First-principles data

Compound	Space group	Case	Theory	²⁷Al quadrupolar coupling constant [MHz]	net unpaired spin inside the atomic Voronoi polyhedron [electrons]
wurtzite AlN	P63mc	Hf on Al's site next to Y on Al's site, charge 0, spin 1/2, about C1 symmetry, nucleus: Al with 4 N at 1.87 to 1.89 Å, 3.18 Å from the atom with the most spin	DD-PBE0 on HSE06 geometries	1.71	0.006